First-principles data

Formula & Case & Functional & Remark & Indium-115 quadrupolar coupling C_Q [MHz] \\
\hline
amorphous-phase InGaZnO4 & In atom (bonded to 6 O; 3.30 Å from the defect) at an O vacancy holding two H (charge 0; as two H on metals; the missing O was bonded to 2 In and 1 Zn; nearest metals In at 2.0 Å, In at 2.4 Å, Zn at 3.2 Å, Ga at 3.3 Å and Ga at 3.6 Å) & HSE06 on r2SCAN geometries & such values missed their lab check, which had only other elements; a learned potential made the glass & -227 \\